Computed values

crystal; space group; case; functional; result
RuIr; C2/m; (100) surface, 13.2 Å film; GGA-PBEsol; density of states within about 0.2 eV of the Fermi level 1.057 states/eV per atom
Ni3Pd; -; (111) film, about 8 Å thick; GGA-PBE; "density of states within about 0.2 eV of the Fermi level 1.812 states/eV per atom; spin polarisation near the Fermi level -81.86 %; largest spin moment on one atom 0.729 μB"
PbCdSnTe3; P3m1; -; GGA-PBEsol; "density of states within about 0.2 eV of the Fermi level 0.114 states/eV per atom; shear modulus (Hill average) 19.96 GPa; Young's modulus (Hill average) 52.78 GPa; elastic constant C11 76.68 GPa; elastic constant C12 33.30 GPa; elastic constant C13 39.78 GPa"
rutile VO2; P4_2/mnm; -; LDA; "density of states within about 0.2 eV of the Fermi level 0.540 states/eV per atom; spin polarisation near the Fermi level 85.37 %; largest spin moment on one atom 1.110 μB"